Simulation summary

With HSE06 on r2SCAN geometries, we obtain for an O atom (bonded to 2 In and 1 Ga at 1.85 to 2.17 Å) in a-InGaZnO4 (defect-free, quenched sample 5) (remark: such values missed their lab check; a learned potential made the glass) a ¹⁷O quadrupolar coupling constant C_Q of 5.26 MHz.